Computed values

| Formula | Case | Method | Remark | Ground-state q_Bader(Mo) [e] | Bader atomic charge q(Mo) in the core-hole final state, hole charge counted [e] |
|---|---|---|---|---|---|
| adsorbate-free Mo(110) | surface Mo atom (bonded to 10 Mo, and to C and Hf of the adsorbate; 0.1 Å above the adsorbate-free surface's top heavy atom) beside intact adsorbed Hf(MeCp)2Me(OMe), at a coverage of 0.65/nm² | r2SCAN on r2SCAN+rVV10 geometries | partly dissociated, with a bond stretched by over 18%; at best metastable, as a reacted form is lower | 0.03 | -0.43 |